According to DFT (PBEsol), Al1 C2 N2 Zr3 (space group P3m1) has a second-order elastic constant C33 of 436.8 GPa, a second-order elastic constant C44 of 123.1 GPa and a Poisson's ratio (Hill) of 0.356.
According to HSE06 hybrid DFT, Co1 Nb2 Ni3 (space group R-3m) has a second-order elastic constant C33 of 380.7 GPa, a second-order elastic constant C44 of 95.86 GPa, a Poisson's ratio (Hill) of 0.342, an aggregate compressional wave velocity VP of 6.096 km/s, a transverse acoustic velocity vT in polycrystalline form of 2.985 km/s and a Debye temperature from elastic wave velocities of 429.6 K.
According to N12, Cs2SiCl5I (space group I4mm) has a second-order elastic constant C33 of 10.72 GPa, a second-order elastic constant C44 of 4.72 GPa, a Poisson's ratio (Hill) of 0.238, an aggregate compressional wave velocity VP of 2.072 km/s, a transverse acoustic velocity vT in polycrystalline form of 1.215 km/s and a Debye temperature from elastic wave velocities of 123.9 K.
At the DFT (PBEsol) level, W3Te4 (space group P63/m) shows a second-order elastic constant C33 of 154.8 GPa, a second-order elastic constant C44 of 59.13 GPa, a Poisson's ratio (Hill) of 0.227, an aggregate compressional wave velocity VP of 3.520 km/s, a transverse acoustic velocity vT in polycrystalline form of 2.093 km/s and a Debye temperature from elastic wave velocities of 241.6 K.
At the DFT (PBEsol) level, As2 Bi1 Lu3 (space group P-3m1) shows a second-order elastic constant C33 of 123.8 GPa, a second-order elastic constant C44 of 66.09 GPa, a Poisson's ratio (Hill) of 0.253, an aggregate compressional wave velocity VP of 3.702 km/s, a transverse acoustic velocity vT in polycrystalline form of 2.130 km/s and a Debye temperature from elastic wave velocities of 243.8 K.
According to DFT (PBEsol), Sr4AsBiO (space group I4mm) has a second-order elastic constant C33 of 73.39 GPa, a second-order elastic constant C44 of 25.21 GPa, a Poisson's ratio (Hill) of 0.230, an aggregate compressional wave velocity VP of 3.899 km/s, a transverse acoustic velocity vT in polycrystalline form of 2.310 km/s and a Debye temperature from elastic wave velocities of 247.8 K.
At the DFT (PBEsol) level, In4GaPSb4 (space group R3m) shows a second-order elastic constant C33 of 91.33 GPa, a second-order elastic constant C44 of 20.81 GPa, a Poisson's ratio (Hill) of 0.292, a calculated Vickers hardness (empirical relation) of 3.456 GPa, an aggregate compressional wave velocity VP of 3.754 km/s and a transverse acoustic velocity vT in polycrystalline form of 2.036 km/s.
According to HSE06 hybrid DFT, Al1 Nb1 Ni1 Ru1 (space group I-4m2) has a second-order elastic constant C33 of 318.7 GPa, a second-order elastic constant C44 of 107.5 GPa, a Poisson's ratio (Hill) of 0.326, an aggregate compressional wave velocity VP of 6.355 km/s, a transverse acoustic velocity vT in polycrystalline form of 3.231 km/s and a Debye temperature from elastic wave velocities of 448.8 K.
According to HSE06 hybrid DFT, Ga1 Ir2 Zn1 (space group P4/mmm) has a second-order elastic constant C33 of 360.8 GPa, a second-order elastic constant C44 of 122.4 GPa, a Poisson's ratio (Hill) of 0.296, an aggregate compressional wave velocity VP of 4.963 km/s, a transverse acoustic velocity vT in polycrystalline form of 2.671 km/s and a Debye temperature from elastic wave velocities of 371.7 K.
At the DFT (PBEsol) level, Au1 Br1 Cs2 (space group R3m) shows a second-order elastic constant C33 of 19.98 GPa, a second-order elastic constant C44 of 7.97 GPa, a Poisson's ratio (Hill) of 0.319, an aggregate compressional wave velocity VP of 1.871 km/s, a transverse acoustic velocity vT in polycrystalline form of 0.965 km/s and a Debye temperature from elastic wave velocities of 89.93 K.
At the DFT (PBEsol) level, Rh1 Sc1 Ti1 (space group P4/nmm) shows a second-order elastic constant C33 of 156.7 GPa, a second-order elastic constant C44 of 44.13 GPa, a directionally averaged bare plasma frequency of 2.628 eV, a ħω_p,ab of 2.786 eV, a Drude plasma energy ħω_p along the c axis of 2.279 eV and a direction-averaged ρλ of 15.41 10⁻¹⁶ Ω m².
According to DFT (PBEsol), GaSc2Al3N6 (space group P3m1) has a second-order elastic constant C33 of 543.2 GPa, a second-order elastic constant C44 of 142.7 GPa, a Poisson's ratio (Hill) of 0.222, an aggregate compressional wave velocity VP of 9.743 km/s, a transverse acoustic velocity vT in polycrystalline form of 5.827 km/s and a Debye temperature from elastic wave velocities of 907.7 K.